First-principles data

When Si substituting for Ge in Mn2CoGe [F-43m] (1 in 8) is calculated with PBEsol+DMFT, the largest screened d-shell local moment in the paramagnetic phase is 3.352 Bohr magnetons and the maximum equal-time d-shell moment is 3.551 Bohr magnetons. When the (010) surface of Rh3Zn2Al [Cmmm] (12.6 Å film) is calculated with DFT-r2SCAN, the density of states within about 0.2 eV of the Fermi energy is 0.401 states/eV per atom. We ran DFT-r2SCAN on the (110) surface plane of Ta4NbW [#123] (4.6-Å-thick slab) and found that its surface formation energy is 2.66 J m⁻². We ran PBEsol+D3(BJ) on the (11-20) surface plane of L11 AuCu (12.7-Å-thick slab) and found that its density of states within about 0.2 eV of the Fermi energy is 0.333 states/eV per atom.